Calculated properties

[r2SCAN+rVV10] hydroxylated (101) face of α-cristobalite SiO2 with 4.9 OH nm⁻² present as single silanols, loss peak (mostly the umbrella of CH3 bonded to Si) in the infrared difference spectrum (after less before, reacting groups only, field normal to the surface, 20 cm-1 line width) of the step O-SiMe3* + ZrCl4 → O-ZrCl3* + SiMe3Cl (earlier: SiMe3(NMe2) binds at O-H and loses NMe2 as HNMe2), in-plane cell area of 1.6 nm² (remark: not checked against measurements; the product may have lower forms): lost infrared intensity, normalised to one cell and quoted for a single line of matching height = 15 km/mol